{"compound": "LuFClI", "space_group": "R3m", "system": "lattice parameters set to LaFClI values", "method": "r²SCAN+D3(BJ)", "remark": "without LO-TO splitting", "highest zone-center phonon [cm-1]": 263}
{"compound": "AgPd₃", "space_group": "Pm-3m", "system": "biaxially strained by -0.75% in the (001) plane", "method": "DFT-HSE06", "lowest optical phonon at the zone centre (negative if imaginary) [cm⁻¹]": 137.4}
{"compound": "SrZn2PtGe", "space_group": "I4mm", "system": "on the lattice of SrMg2PtGe", "method": "DFT (LDA)", "calculated band gap [eV]": 0.0}
{"compound": "L12 Pt₃Fe", "system": "-1.5% [110] uniaxial strain", "method": "DFT-r2SCAN", "remark": "not the ground state", "density [g/cm³]": 18.19, "mean distance to the nearest neighbour [Å]": 2.709, "shortest distance from Fe to its first shell of neighbours [Å]": 2.709, "longest distance from Fe to its first shell of neighbours [Å]": 2.753, "mean transverse strain [%]": 0.492, "measured": "unstrained Pt3Fe (isoferroplatinum, Pm-3m): density 18.42 g/cm³ (calculated from X-ray cell)"}
{"compound": "InMgRbBr₆", "space_group": "P312", "method": "DFT-r2SCAN", "electron effective mass [m_e]": 0.68}
{"compound": "Zn₂CdBeS₄", "space_group": "R3m", "system": "biaxially strained by +3% in the (0001) plane", "method": "DFT-r2SCAN", "calculated smallest direct gap [eV]": 2.329}
{"compound": "LiNa₃Cs₂F₆", "space_group": "C2", "method": "DFT-r2SCAN", "formation energy [eV/atom]": -2.9}
{"compound": "TaSi2", "space_group": "Cmcm", "method": "PET-OMAD-S (machine-learned potential)", "remark": "doubtful: it relaxed to a cell whose proportions differ from the given one's by over 8%", "lowest optical phonon at the zone centre (negative if imaginary) [cm⁻¹]": 81.17}